Within HSE06, the (110) surface plane of orthorhombic SnSiGe2 (#44) (7.8 Å film, hydrogen-capped) is found to have a calculated minimum direct energy gap of 2.376 eV. Within PET-MAD-S 1.6 (machine-learned potential), Nb3N (Pnma) is found to have a V/N of 15 Å^3/atom.